Computed values

## orthorhombic CaTi<sub>2</sub>O<sub>10</sub>As<sub>2</sub> in Fdd2, orthorhombic
r2SCAN results
computed minimum direct energy gap: 3.19 eV

## monoclinic ZrCu<sub>2</sub>Cl<sub>6</sub> in C2/m, monoclinic
HSE06 results
computed minimum direct energy gap: 3.33 eV